Calculated properties

Calculations on a missing Hf atom (v_Hf) in monoclinic hafnium oxide (space group P21/c, no. 14) (total spin moment of 1 μB in the -1 charge state and 0 μB in the -2 charge state, with a metastable structure in the -1 charge state) with DFT-r2SCAN (remark: one charge is never the lowest (negative U); the host also self-traps holes; from an extrapolated curve; such barriers missed their lab check, and real ones can be far lower) yield a classical capture barrier from the configuration-coordinate curves (hole capture at charge -2) of 0.00 eV and a Marcus capture barrier (hole capture at charge -2) of 0.00 eV.